Calculations on Ga at the Σ9 (114)[1-10] symmetric tilt grain boundary in bcc Mo (substituting on the most open Mo site, one solute atom per 0.84 nm²) with r²SCAN (remark: this method missed its lab check) yield a ΔE_seg (bulk Mo substitutional reference, negative = exothermic segregation) of -0.25 eV.

Calculations on a surface Si atom (bonded to O and 2 C, and to S of the adsorbate; 1.4 Å below the adsorbate-free surface's top heavy atom) beside reacted atomic S (turned into CH3S (with CH3 from the slab, on Si)) on α-cristobalite SiO2(101) with OSiMe3 and OH coverages of 2.4 and 2.4 nm⁻² (coverage 0.61 per nm²) with HSE06 ΔSCF on r2SCAN+rVV10 geometries (remark: its lab check passed, but had no case like this; one of several forms of this termination; other products may be lower) yield a Si 2p3/2 core-level binding energy (CLBE, from the surface's pre-adsorption vacuum level, aligned to one measured peak) of 106.04 eV and a Si 2p3/2 CLS relative to the substrate component of -1.83 eV.

Calculations on an O atom (bonded to 3 In; 3.70 Å from the defect) at an O vacancy holding two H (charge +2; as one H on metal and a hydroxyl; the missing O was bonded to 4 In; nearest metals In at 2.1 Å, In at 2.3 Å, In at 2.3 Å, In at 2.7 Å and Zn at 3.7 Å) in non-crystalline In-Zn oxide of metal composition In:Zn = 2:1 with LAK on r2SCAN geometries (remark: such values missed their lab check; a learned potential made the glass) yield a ¹⁷O QCC (C_Q) of 5.09 MHz.

Calculations on the boron interstitial (B_i) in gallium(III) arsenide (charge -1, no free-carrier scattering, 1e20 defects/cm³) with PBEsol (partly with r2SCAN force constants) + T-matrix and Boltzmann transport (remark: the same calculation in r2SCAN missed its lab check on dopants that give free carriers; the defect's scattering is probably a little low; from a small supercell, whose images affect the defect strongly) yield a κ_L at 200 K of 17.4 W m⁻¹ K⁻¹, a κ_L at 400 K of 10.8 W m⁻¹ K⁻¹ and a κ_L at 600 K of 8.08 W m⁻¹ K⁻¹.

Calculations on a C atom (bonded to 3 H and Ga, and to Al of the surface; C-Ga 2.10 Å, C-surface Al 2.08 Å) of intact adsorbed GaMe3 on (0001) surface of AlN with three fluorine atoms for every four outermost aluminum atoms (coverage 1.00 per nm²) with PBEsol ΔSCF on r2SCAN+rVV10 geometries (remark: its lab check passed, but had no case like this; the slab has an unscreened polarization field; the slab's own field lowers the top's lines by roughly 0.55 eV against the substrate's; at best metastable, as a reacted form is lower; a bond of the surface opens) yield a C 1s core-level binding energy (CLBE, from the surface's pre-adsorption vacuum level, aligned to one measured peak) of 289.87 eV.

Calculations on the Rh(100) surface carrying 7.0 adsorbed bromine atoms per nm², with no termination before adsorption (1.15 nm² cell) with r2SCAN+rVV10 (remark: its electronic state is in doubt; r2SCAN+rVV10's magnetism here may be an artefact) yield a mean Bader charge per added bromine atom bonded to 4 Rh of -0.31 e and a mean bonded Br-Rh interatomic distance, added Br attached to 4 Rh of 2.620 Å.

With transition-state theory on HSE06-D3(BJ)//r2SCAN+rVV10, we obtain for the etch step (*N)(*O)2Si(OH) + H2O(g) → (*O)2Si(OH)2 + *NH (H2O breaking the Si-N back bond) on non-crystalline Si2N2O with functional groups at areal densities of 1.7 nm⁻² (NH2), 3.4 nm⁻² (OH) and 3.4 nm⁻² (NH) (at the Si that starts bonded to O at 1.62, O at 1.63, O at 1.63 and N at 1.71 Å, whose 1.71 Å bond breaks, 1.18 nm² cell) (remark: r2SCAN+rVV10 missed its lab check on barriers; a higher saddle may lie on the way; its edge-sharing tetrahedra may be unusually reactive; one patch of a glass that a learned potential made; one site of one small amorphous model; the surface is metastable, as it has a lower form) a log base 10 of the number of barrier crossings per second per open site from the gas at 250 °C and 1 Torr of -6.8, a log base 10 of the number of barrier crossings per second per open site from the gas at 600 °C and 1 Torr of -3.3, a log10(k/s⁻¹) for barrier crossing from the adsorbed state at 25 °C of -16.5, a log10(k/s⁻¹) for barrier crossing from the adsorbed state at 250 °C of -3.8 and a log10(k/s⁻¹) for barrier crossing from the adsorbed state at 600 °C of 2.9.

Calculations on a Zn atom (bonded to 4 O; 2.69 Å from the defect) at an O vacancy holding one H (charge -1; as H on metal; the missing O was bonded to 2 In and 2 Zn; nearest metals In at 1.7 Å, In at 2.1 Å, Zn at 2.3 Å, Zn at 2.3 Å and In at 3.2 Å) in In-Ga-Zn oxide (amorphous, 4:2:3 metal atomic ratio) with LAK on r2SCAN geometries (remark: such values missed their lab check; a learned potential made the glass; metals trap two of the electrons, and in HSE06 such forms are almost never as stable as charge +1) yield a ⁶⁷Zn quadrupole coupling constant (C_Q) of 26.6 MHz.

Calculations on O-deficient, Sc-doped monoclinic Hf0.5Zr0.5O2 (P21/c), 12.5% of cation sites holding Sc and 3.12% of O sites empty for charge neutrality (clamped to the polar phase's (001) plane at +2% biaxial strain, in its own lowest orientation, one quasi-random Hf14Zr14Sc4O62 cell) with r2SCAN+rVV10 (remark: not checked against measurements) yield a ΔE relative to the polar Pca2_1 film of -65.6 meV per formula unit.

With r2SCAN+rVV10//rev-vdW-DF2, we obtain for CH3CH2I* → CH3CHI* + H* on Ru(0001) precovered with 5.9 Cl/nm² (1.02 nm² cell) (remark: the same calculation in rev-vdW-DF2 missed its lab check on clean surfaces' barriers; the barrier may be too high, as the path starts above the reactants' lowest state; any barrier to entering the layer is left out) an energy of the activated complex relative to the reactant in the gas phase of -0.35 eV.

With transition-state theory with Eckart tunneling on PW6B95-D3(BJ)//ωB97X-D3(BJ), we obtain for the gas-phase abstraction Ti(CH3)2Cp2 + Cl → Ti(CH2)(CH3)Cp2 + HCl (remark: not checked against measurements; in ωB97M-V at 300 °C it's limited by collisions, so only an upper bound; overstated, as the saddle lies below the reactants) a log₁₀ of the second-order rate constant (cm³ molecule⁻¹ s⁻¹) in the infinite-pressure limit at 100 °C of -9.4, a log₁₀ of the second-order rate constant (cm³ molecule⁻¹ s⁻¹) in the infinite-pressure limit at 200 °C of -9.3, a log₁₀ of the second-order rate constant (cm³ molecule⁻¹ s⁻¹) in the infinite-pressure limit at 300 °C of -9.3 and a log₁₀ of the second-order rate constant (cm³ molecule⁻¹ s⁻¹) in the infinite-pressure limit at 400 °C of -9.3.

Calculations on the ligand-exchange pathway from WOCl4 + GeH4 to WH(O)Cl3 + GeH3Cl in the gas phase with transition-state theory with Eckart tunneling on CCSD(T)//ωB97X-D3(BJ) (remark: not checked against measurements; part of the path wasn't followed, so the barrier may be higher; its basis overbinds saddles with such heavy atoms, so the barrier is probably too low) yield a log₁₀ of the second-order rate constant (cm³ molecule⁻¹ s⁻¹) in the infinite-pressure limit at 100 °C of -26.4, a log₁₀ of the second-order rate constant (cm³ molecule⁻¹ s⁻¹) in the infinite-pressure limit at 200 °C of -23.6, a log₁₀ of the second-order rate constant (cm³ molecule⁻¹ s⁻¹) in the infinite-pressure limit at 300 °C of -21.7 and a log₁₀ of the second-order rate constant (cm³ molecule⁻¹ s⁻¹) in the infinite-pressure limit at 400 °C of -20.4.